DFT results

Si,Ti co-doped antipolar orthorhombic Pbca ZrO$_2$ with 6.25% Si and 6.25% Ti on the cation sites, stress-free, one quasi-random Zr28Si2Ti2O64 cell
functional: DFT-LDA
remark: not checked against measurements; the monoclinic phase is strongly distorted
E − E$_{mono}$: 54.0 meV per formula unit